crystal	system	functional	remark	lattice thermal conductivity κ_L at 300 K in the mass-only approximation for defect scattering [W/m-K]
4H-silicon carbide	substitutional Ir on the C site (Ir_C), 4H phase, carbon k position, q = +1, 1×10²⁶ defects/m³, orientation-averaged, no scattering by free electrons or holes	r²SCAN + T-matrix and Boltzmann transport	this method missed its lab check on dopants that give free carriers	131